DFT results

| Compound | Case | Functional | Remark | Result |
|---|---|---|---|---|
| V_O+H complex in a-InSbO with In:Sb = 5:1 | H bound to a pair of In atoms at distances of 1.86 and 1.90 Å, q = 0, no O closer to H than the one at 2.47 Å | r²SCAN | a learned potential made the glass | Bader charge on H -0.46 e |
| additional H atom in a-W4N | single supercell, lowest-energy position, d(W) = 1.88, 1.94, 1.96 Å | r²SCAN | a learned potential made the glass | H Bader charge -0.47 e; approximate partial atomic volume of hydrogen 1.2 Å^3; greatest distance moved by a host atom (one of the tungsten atoms) 0.07 Å |